Calculated properties

bare Ru(0001), surface Ru atom (bonded to 9 Ru, and to O of the adsorbate; level with the adsorbate-free surface's top heavy atom; one of 2 alike) beside intact adsorbed hexafluoroacetylacetone (enol), coverage 0.99 per nm² by PBEsol ΔSCF on r2SCAN+rVV10 geometries (remark: its lab check passed, but had no case like this) => Ru 3d5/2 BE (vs. E_F, one-point calibration to experiment) 279.76 eV, Ru 3d5/2 chemical shift referenced to the substrate's own Ru 3d5/2 line -0.23 eV